Simulation summary

r²SCAN run on Sc₃Pd₂Al₄ (space group C2/m) finished: mean atoms-in-molecules (AIM) basin volume for Sc = 11.6 Å^3, mean atoms-in-molecules (AIM) basin volume for Pd = 29.6 Å^3, mean atoms-in-molecules (AIM) basin volume for Al = 16.4 Å^3
r²SCAN run on Ti₅Ta₅Nb₂ (space group P1̄) finished: mean atoms-in-molecules (AIM) basin volume for Ti = 12.7 Å^3, mean atoms-in-molecules (AIM) basin volume for Ta = 21.8 Å^3, mean atoms-in-molecules (AIM) basin volume for Nb = 19.6 Å^3